Calculated properties

hydroxylated monoclinic ZrO2(001) surface bearing 7.5 bridging OH per nm², reaction O-H* + WF6 → O-WF5* + HF (first ligand exchange), cell area 1.07 nm²
functional: r2SCAN+rVV10
highest occupied level of the slab relative to the vacuum level before the reaction: -7.10 eV
slab LUMO energy relative to vacuum before the reaction step: -2.71 eV
change in the slab's outward dipole per supercell on going from the initial surface to the saddle point: -0.67 e Å

amorphous SiO2 with 1.4 free OH per nm², etch step (*O)3Si(OH) + HF(g) + NH3(g) → (*O)2SiF(OH) + *OH + NH3(g) (HF breaking the Si-O back bond, with NH3 as the proton's relay), at the Si that starts bonded to O at 1.62, O at 1.63, O at 1.65 and O at 1.66 Å, whose 1.66 Å bond breaks, 1.45 nm² cell
functional: r2SCAN+rVV10
remark: one patch of a glass that a learned potential made; one site of one small amorphous model; other bonds change too; the surface is metastable, as it has a lower form
highest occupied energy level of the slab relative to vacuum after the reaction step and removal of any gaseous product: -7.49 eV
slab LUMO energy vs. vacuum after reaction, with any gas-phase product removed: -1.76 eV
dipole moment change Δμz per cell (z pointing out of the surface, after minus before the step, any volatile product removed): 0.09 e Å

Cl-terminated Si(100)-(2×1) (one Cl per dimer atom), etch step (*Ge)(*Si)SiCl2 + Cl(g) → (*Ge)SiCl3 + *Si• (Cl• breaking the Si-Si back bond; once the site has reacted with 1 Cl2; Ge in place of one of the site's Si neighbours), cell area 1.18 nm²
functional: r2SCAN+rVV10
remark: includes the strain of a crowded layer; its k-points omit Γ, so the gap may be too wide
highest occupied level of the slab relative to the vacuum level before reaction: -6.11 eV
lowest unoccupied level of the slab relative to the vacuum level before reaction: -4.62 eV

Ge(110), with one H on each top Ge atom, etch step (*Ge)(*GeH)GeF2 + H2O(g) → (*GeH)GeF2(OH) + *GeH (H2O breaking the Ge-Ge back bond; once the site has reacted with 1 HF), 1.36 nm² cell
functional: r2SCAN+rVV10
remark: its k-points omit Γ, so the gap may be too wide
highest occupied level of the slab relative to the vacuum level before reaction: -5.24 eV
lowest unoccupied level of the slab relative to the vacuum level before reaction: -3.19 eV

(0001)-oriented β-Si3N4 capped with Cl and NH at respective areal densities of 6.0 and 6.0 per nm², etch step (*N)SiCl3 + HCl(g) → *NH + SiCl4(g) (HCl breaking the last Si-N back bond; once the site has reacted with 2 HCl), cell area 1.50 nm²
functional: r2SCAN+rVV10
remark: includes the strain of a crowded layer; one edge is a state of the slab's back
highest occupied level of the slab relative to the vacuum level before reaction: -6.51 eV
lowest unoccupied level of the slab relative to the vacuum level before reaction: -1.89 eV
highest occupied energy level of the slab relative to vacuum after the reaction step and removal of any gaseous product: -6.28 eV

Si0.5Ge0.5(100)-(2×1):H (one H per dimer atom), etch step (*GeH)(*Si)2Si(OH) + H2O(g) → (*GeH)(*Si)Si(OH)2 + *SiH (H2O breaking the Si-Si back bond), Si site with initial bond lengths Si–O 1.66 Å, Si–Si 2.35 and 2.36 Å, Si–Ge 2.47 Å, cleavage of the 2.36 Å bond, 1.22 nm² surface cell
functional: r2SCAN+rVV10
remark: its k-points omit Γ, so the gap may be too wide; one random arrangement of the alloy
highest occupied level of the slab relative to the vacuum level before reaction: -4.98 eV
lowest unoccupied level of the slab relative to the vacuum level before reaction: -3.36 eV

a-InGaZnO4 slab with a surface OH concentration of 6.9 per nm², reaction OH* + H2O2 → OOH* + H2O (surface group's replacement), cell area 1.16 nm²
functional: r2SCAN+rVV10
remark: one patch of a glass that a learned potential made
highest occupied level of the slab relative to the vacuum level before the reaction: -5.88 eV
slab LUMO energy relative to vacuum before the reaction step: -4.02 eV
change in the slab's outward dipole per supercell on going from the initial surface to the saddle point: -0.34 e Å